r2SCAN+rVV10 with HSE06 band edges predicts that BaSe3(001) deposited on Cu2ZnGeS4(001) has a band offset VBM(film) − VBM(substrate) of -0.972 eV and a band offset CBM(film) − CBM(substrate) of -0.776 eV.
r2SCAN+rVV10 with HSE06 band edges gives Pm-3m LaAlO3(110) on I-42d CuGaSe2(110) a band offset VBM(film) − VBM(substrate) of -3.26 eV and a band offset CBM(film) − CBM(substrate) of 0.249 eV.
r2SCAN+rVV10 with HSE06 band edges gives P63mc AlN(0001)B on F-43m SiC(111)A, fit 2 a band offset VBM(film) − VBM(substrate) of -2.38 eV and a band offset CBM(film) − CBM(substrate) of 1.04 eV. As measured, the interface of SiC with AlN has a conduction band offset of 1.7 eV (AlN's edge is the higher, SiC is the 4H polytype). As measured, the interface of SiC with AlN (wurtzite) has a valence band offset of 1.7 eV (in size, film, AlN grown on 6H-SiC, strained, extrapolated to zero thickness).
r2SCAN+rVV10 with HSE06 band edges gives CaO2(001) deposited on c-BN(100) a band offset VBM(film) − VBM(substrate) of 0.217 eV and a band offset CBM(film) − CBM(substrate) of -0.465 eV.
r2SCAN+rVV10 with HSE06 band edges gives AuI(001) deposited on ZnGa2Te4(100) a band offset VBM(film) − VBM(substrate) of 0.447 eV and a band offset CBM(film) − CBM(substrate) of 1.01 eV.
r2SCAN+rVV10 with HSE06 band edges gives hexagonal BN(0001) deposited on Cu2HgGeS4(110) a band offset VBM(film) − VBM(substrate) of -0.695 eV and a band offset CBM(film) − CBM(substrate) of 3.74 eV.
r2SCAN+rVV10 with HSE06 band edges gives NbRuSb(110) deposited on SiGe(110) a band offset VBM(film) − VBM(substrate) of -0.652 eV and a band offset CBM(film) − CBM(substrate) of -0.667 eV.
r2SCAN+rVV10 with HSE06 band edges predicts that CuBSe2(110) deposited on InS(010) has a band offset VBM(film) − VBM(substrate) of 0.530 eV and a band offset CBM(film) − CBM(substrate) of 0.987 eV.
r2SCAN+rVV10 with HSE06 band edges gives F-43m GaP(110) on P63mc GaN(10-10), fit 2 a band offset VBM(film) − VBM(substrate) of 1.09 eV and a band offset CBM(film) − CBM(substrate) of 0.108 eV.
r2SCAN+rVV10 with HSE06 band edges predicts that Rb2SnCl6(110) deposited on ZnSe(110) has a band offset VBM(film) − VBM(substrate) of -2.50 eV and a band offset CBM(film) − CBM(substrate) of -1.07 eV.
r2SCAN+rVV10 with HSE06 band edges predicts that P21/c La2Si2O7(011) on Pna21 MgGeN2(010) has a band offset VBM(film) − VBM(substrate) of -1.31 eV and a band offset CBM(film) − CBM(substrate) of 1.47 eV.
r2SCAN+rVV10 with HSE06 band edges predicts that MgS(100) deposited on Y2MoO6(010) has a band offset VBM(film) − VBM(substrate) of 1.72 eV and a band offset CBM(film) − CBM(substrate) of 2.23 eV.
r2SCAN+rVV10 with HSE06 band edges gives cubic GeTe(100) deposited on monoclinic Ga2O3(100) a band offset VBM(film) − VBM(substrate) of 3.19 eV and a band offset CBM(film) − CBM(substrate) of -0.693 eV.
r2SCAN+rVV10 with HSE06 band edges predicts that Cu2O(110) deposited on CaIn2P2(10-12), lattice match 2 has a band offset VBM(film) − VBM(substrate) of -1.19 eV and a band offset CBM(film) − CBM(substrate) of -0.379 eV.
r2SCAN+rVV10 with HSE06 band edges gives cubic CsPbBr3(110) deposited on CuGaS2(101) a band offset VBM(film) − VBM(substrate) of -0.0499 eV and a band offset CBM(film) − CBM(substrate) of -1.21 eV.
r2SCAN+rVV10 with HSE06 band edges predicts that I41/amd ScVO4(101) on R3m InGaZnO4(11-20) has a band offset VBM(film) − VBM(substrate) of -1.07 eV and a band offset CBM(film) − CBM(substrate) of 0.0789 eV.
r2SCAN+rVV10 with HSE06 band edges predicts that Cmce KO(110) on P42/mnm SnO2(100) has a band offset VBM(film) − VBM(substrate) of 1.40 eV and a band offset CBM(film) − CBM(substrate) of 2.79 eV.
r2SCAN+rVV10 with HSE06 band edges gives Sr3SiO(100) deposited on YN(100) a band offset VBM(film) − VBM(substrate) of 1.32 eV and a band offset CBM(film) − CBM(substrate) of 0.935 eV.
r2SCAN+rVV10 with HSE06 band edges gives ZnO(10-10) deposited on Ca2ZnN2(110) a band offset VBM(film) − VBM(substrate) of -0.820 eV and a band offset CBM(film) − CBM(substrate) of 0.103 eV.
r2SCAN+rVV10 with HSE06 band edges gives Fd-3m Ge(110) on Cmme Pb2OClF(010), fit 2 a band offset VBM(film) − VBM(substrate) of 2.33 eV and a band offset CBM(film) − CBM(substrate) of -0.333 eV.
r2SCAN+rVV10 with HSE06 band edges predicts that RbF(100) deposited on rhombohedral BaTiO3(11-20) has a band offset VBM(film) − VBM(substrate) of -2.16 eV and a band offset CBM(film) − CBM(substrate) of 1.92 eV.
r2SCAN+rVV10 with HSE06 band edges predicts that AlGaAs2(100) [zincblende (110)] deposited on Si(100) has a band offset VBM(film) − VBM(substrate) of -0.180 eV.
r2SCAN+rVV10 with HSE06 band edges gives SnS2(0001) deposited on Ca3VN3(010) a band offset VBM(film) − VBM(substrate) of -1.36 eV and a band offset CBM(film) − CBM(substrate) of -0.989 eV.
r2SCAN+rVV10 with HSE06 band edges predicts that Ge(111) deposited on PrNbO4(22-1) (remark: 4f levels left out) has a band offset VBM(film) − VBM(substrate) of 3.75 eV and a band offset CBM(film) − CBM(substrate) of -0.817 eV.
r2SCAN+rVV10 with HSE06 band edges gives KGa3(110) deposited on InP(111)B a band offset VBM(film) − VBM(substrate) of 0.826 eV and a band offset CBM(film) − CBM(substrate) of -0.0372 eV.
r2SCAN+rVV10 with HSE06 band edges gives Ia-3 Pr2O3(110) on F-43m GaAs(110) (remark: 4f levels left out) a band offset VBM(film) − VBM(substrate) of -2.99 eV and a band offset CBM(film) − CBM(substrate) of 0.749 eV.
r2SCAN+rVV10 with HSE06 band edges predicts that CaMg2N2(0001) deposited on Si(111) has a band offset VBM(film) − VBM(substrate) of -0.0403 eV and a band offset CBM(film) − CBM(substrate) of 2.15 eV.
r2SCAN+rVV10 with HSE06 band edges gives NiF2(100) deposited on InGaSb2(100) [zincblende (110)] a band offset VBM(film) − VBM(substrate) of -3.77 eV and a band offset CBM(film) − CBM(substrate) of 2.10 eV.
r2SCAN+rVV10 with HSE06 band edges gives Bi2GeO5(110) deposited on MgGeAs2(110) a band offset VBM(film) − VBM(substrate) of -2.65 eV and a band offset CBM(film) − CBM(substrate) of -0.634 eV.
r2SCAN+rVV10 with HSE06 band edges predicts that Fm-3m Li2S(111) on Fm-3m ThO2(111) has a band offset VBM(film) − VBM(substrate) of 1.11 eV and a band offset CBM(film) − CBM(substrate) of -0.595 eV.
r2SCAN+rVV10 with HSE06 band edges gives Fm-3m GeTe(110) on I-42d CuGaS2(110) a band offset VBM(film) − VBM(substrate) of 0.961 eV and a band offset CBM(film) − CBM(substrate) of -0.941 eV.
r2SCAN+rVV10 with HSE06 band edges gives P63/mmc BaAgP(10-12) on I-42d CdSnAs2(110) a band offset VBM(film) − VBM(substrate) of 0.110 eV and a band offset CBM(film) − CBM(substrate) of 0.653 eV.